First-principles data

harmonic transition-state theory on r2SCAN+rVV10//rev-vdW-DF2 predicts that SiH₃CH₃* ⟶ SiH₂CH₃* + H* on a 8.8 nm⁻² Cl-precovered, Si-terminated RhSi(011) surface (MnP type, b < a < c) (1.58 nm² cell) (remark: the same calculation in rev-vdW-DF2 missed its lab check on clean surfaces' barriers; may be too fast, as any rise to the separated fragments isn't counted) has a log10 of the site-normalized backward rate constant in s⁻¹ at unit coverages, 300 °C of 4.7.
harmonic transition-state theory on optB88-vdW//rev-vdW-DF2 predicts that the bond-breaking step O₃* → O₂* + oxygen adatom on ruthenium (0001) with a preadsorbed C₂H₅ density of 2.9 nm⁻² (1.02 nm² cell) (remark: the same calculation in rev-vdW-DF2 missed its lab check on clean surfaces' barriers; an adsorbed state may be short-lived; it may split as it lands; the layer rearranges into a higher form than its reference, and a lower one may exist; the search may have missed a lower arrangement of the layer; no saddle, as the path falls straight to the products; may be too fast, as any rise to the separated fragments isn't counted; a reactant or product has no intact minimum) has a log10 of the site-normalized backward rate constant in s⁻¹ at unit coverages, 300 °C of -15.7.